monoclinic ScGa2Al3N6 (Cm, No. 8)
functional: DFT (LDA)
E_form: -1.4 eV per atom

rhombohedral ScBiAlGaO6 (R3, No. 146)
functional: WC
E_form: -2.4 eV per atom